Simulation summary

TASK run on La2Ni2AsP in P-6m2, neutral nickel vacancy defect (next to 3 P), 24 atoms/cell finished: density of states within about 0.4 eV of the Fermi level = 0.376 states/eV per atom
HSE06 hybrid DFT run on Ta13W3 in Amm2, neutral tantalum vacancy defect (site 2 of 7), 32 atoms/cell finished: density of states within about 0.4 eV of the Fermi level = 0.882 states/eV per atom
HSE06 hybrid DFT run on Ti4Ir7Si6 in Im-3m, Ta substituting for Ti, 1 in 8 finished: density of states within about 0.4 eV of the Fermi level = 0.544 states/eV per atom
r²SCAN+rVV10 run on MnIrPt2 in P4/mmm, neutral manganese-on-iridium antisite, 32 atoms/cell finished: density of states within about 0.4 eV of the Fermi level = 0.731 states/eV per atom, spin polarisation near the Fermi level = 3.06 %, largest spin moment on one atom = 4.059 μB
WC run on BaZnIn3 in I4mm, mercury dopant on a zinc site, sublattice concentration 1/5 finished: density of states within about 0.4 eV of the Fermi level = 0.373 states/eV per atom
r²SCAN+SOC run on Ba2AuCu3As4 in P-4m2 finished: density of states within about 0.4 eV of the Fermi level = 0.368 states/eV per atom
MS1 run on RhSn2 in I4/mcm, Zr substituting for Rh, 1 in 8 finished: density of states within about 0.4 eV of the Fermi level = 0.421 states/eV per atom
HSE06 hybrid DFT run on CaZrMn4Si4 in P4/mmm, Ta substituting for Zr, 1 in 4 finished: density of states within about 0.4 eV of the Fermi level = 0.387 states/eV per atom, spin polarisation near the Fermi level = -15.76 %, net spin moment of the cell = 54.28 μB, largest spin moment on one atom = 3.523 μB
r²SCAN+D3(BJ) run on ordered Zr0.25Ti0.75Zn2 in P3m1, cadmium dopant on a zinc site (site 1 of 4), sublattice concentration 1/24 finished: density of states within about 0.4 eV of the Fermi level = 0.435 states/eV per atom, spin polarisation near the Fermi level = -7.60 %, net spin moment of the cell = 16.12 μB, largest spin moment on one atom = 1.389 μB
DFT (PBEsol) run on BaGa2Ge2 in Cmcm, neutral gallium vacancy defect, 30 atoms/cell finished: density of states within about 0.4 eV of the Fermi level = 0.291 states/eV per atom
EV93 run on ScHfBi in P4/nmm finished: density of states within about 0.4 eV of the Fermi level = 0.812 states/eV per atom
r2SCAN meta-GGA run on Mg3TiTa3N8 in R-3m, neutral native magnesium interstitial, 30 atoms/cell finished: density of states within about 0.4 eV of the Fermi level = 0.243 states/eV per atom